{"compound": "amorphous SiO2 slab terminated with OH at an areal density of 4.1 nm⁻²", "system": "etch step (*O)2SiF2 + Cl2(g) → (*O)SiClF2 + *OCl (Cl2 breaking the Si-O back bond; once the site has reacted with 1 HF), Si center, neighbors before reaction F (1.57 Å), F (1.58 Å), O (1.60 Å) and O (1.61 Å), scission of the 1.60 Å bond, 1.45 nm² cell", "method": "r2SCAN+rVV10", "remark": "not checked against measurements; one patch of a glass that a learned potential made; one site of one small amorphous model; the surface is metastable, as it has a lower form", "adsorption energy of the pre-reaction complex (negative if exothermic) [eV]": -0.47, "ΔE (separated reactants → product) [eV]": 1.12, "E(product) − E(separated reactants) at the best site found [eV]": 0.96}